When GaSiO3 in P-31m is calculated with derived from r2SCAN and from AFQMC on cohesion (with the RPA's size correction), the cohesive energy density from auxiliary-field quantum Monte Carlo is 0.498 eV/Å³.